Calculated properties

With DFT (r2SCAN), we obtain for WMn₂B₄ (space group Immm, No. 71) (remark: with spin-orbit coupling) a formation energy with respect to competing phases of 44 meV atom⁻¹.
With DFT (r2SCAN), we obtain for LuMnSn₂ (space group C2/m, No. 12) a formation energy of -0.22 eV/atom.
With DFT (r2SCAN), we obtain for Fe₃Sn₂Ge₃ (space group P1̄, No. 2) an elastic shear modulus of 25 GPa and a Young's modulus (Y) of 69 GPa.
With DFT (r2SCAN), we obtain for Nb₂FeB₂ (space group P4/mbm, No. 127) a formation energy of -0.66 eV/atom.
Calculations on Pt₂SnSb₃ (space group Pm, No. 6) with DFT (r2SCAN) yield an elastic shear modulus of 51 GPa and a Young's modulus (Y) of 133 GPa.
With DFT (r2SCAN), we obtain for inverse spinel Mg₂SnO₄ (space group Imma, No. 74) a computed electronic band gap of 3.46 eV.
Calculations on LaAu (space group Pm3̄m, No. 221) with the RPA on formation and cohesion (on r2SCAN's orbitals) yield a RPA formation energy of -0.693 eV/atom.
With DFT (r2SCAN), we obtain for HoFe₂Al (space group Pmma, No. 51) a mean atomic volume of 17.0 Å^3/atom.